Calculated properties

[r²SCAN, from the Fermi surface] Cu4CdSn (space group P-6m2): directionally averaged Drude plasma energy = 6.60 eV
[r²SCAN] (10-3)-oriented Fe3Ni3B2 surface (space group P21): surface energy = 2.47 J/m^2
[r²SCAN] LiYMgWN4 (space group I-4): formation energy = -1.12 eV per atom
[r²SCAN] (11-20)-oriented Ga3AsS3 surface (space group R3m): ionisation energy = 5.98 eV
[r²SCAN] Na2Zn2SiS5 (space group P21): hydrostatic piezoelectric coefficient dh = 2.1 pC/N, lowest eigenvalue of the piezoelectric strain tensor d_3jk (field along polar axis 3) = -8.6 pC/N, largest shear component of the piezoelectric tensor dij = 17.5 pC/N, maximum thickness-shear mode (TSM) coupling k² = 7.8 %, piezoelectric sensing figure of merit of a clamped film = 7.3 GV/m
[a thermal average over PBEsol's bands (fitted to HSE06's, with spin-orbit coupling)] GeSi (space group R-3m): conductivity effective mass of holes from the HSE06 band structure = 0.342 m₀
[r²SCAN] CsB12N12(N3) (space group P1): total magnetic moment per atom = 0.00 μ_B/atom
[HSE06] Pb2TiPoO6 (space group R3m): high-frequency dielectric constant = 5.63, frequency of the softest optical mode at the Brillouin-zone center = 25 cm-1, highest Γ-point phonon frequency including LO–TO splitting = 772 cm-1